Calculated properties

## C8H16CuN8Ni (P-1)
r²SCAN+rVV10 results
hole mass 10° off [111̄]: 14 m₀
hole mass 14° off [11̄1̄]: 34 m₀

## Fr₂Po₂Pt (Immm)
r²SCAN+rVV10 results
⟨q_Bader⟩(Fr): 0.72 e
⟨q_Bader⟩(Pt): -0.61 e
⟨q_Bader⟩(Po): -0.42 e

## AgPdTe (P4/nmm)
DFT (r2SCAN) results
C_abs/V of a small sphere in water (400–700 nm): 9.6 μm²/μm³
C_abs/V of a small sphere in water (700–1350 nm): 18 μm²/μm³

## Ca₂Ni₃PtSb₄ (P4̄m2)
DFT (r2SCAN) results
interband contribution to ε_2 at 0.5 eV: 63
interband contribution to ε_2 at 0.75 eV: 44
interband contribution to ε_2 at 1 eV: 28
interband contribution to ε_2 at 1.25 eV: 22
interband contribution to ε_2 at 1.5 eV: 14
interband contribution to ε_2 at 2 eV: 9.2

## CaNb₂O₆ (P3̄1m)
DFT (r2SCAN) results
⟨q_Bader⟩(Ca): 1.68 e
⟨q_Bader⟩(Nb): 2.87 e
⟨q_Bader⟩(O): -1.24 e

## Br₄ClCs (I4₁/amd)
r²SCAN+rVV10 results
avg. Bader vol. (Cs): 42.5 Å3
avg. Bader vol. (Br): 37.5 Å3
avg. Bader vol. (Cl): 26.6 Å3

## Co₃Fe₅ (Pmmm)
DFT (r2SCAN) results
Fe 3d partial density of states at the Fermi level per eV per Fe atom: 0.24
Co 3d partial density of states at the Fermi level per eV per Co atom: 0.16

## AlBaIn₂ (Cmcm)
DFT (r2SCAN) results
magnitude of the In quadrupole coupling constant: 108 MHz
max. NQR freq. (In): 18.0 MHz
main component V_zz of the EFG tensor at Al: -0.67 ×10²¹ V/m²
asymmetry parameter of the electric field gradient at Al: 0.06
magnitude of the Al quadrupole coupling constant: 2.37 MHz
max. NQR freq. (Al): 0.712 MHz